First-principles data

## B at the (11-23)[1-100] symmetric tilt grain boundary in hcp Ru, 1.21 solute atoms per nm²
PBEsol results
remark: the same calculation in r2SCAN missed its lab check
lowest segregation energy E_seg,min with respect to the most stable solute site in bulk Ru (negative if bound): -2.26 eV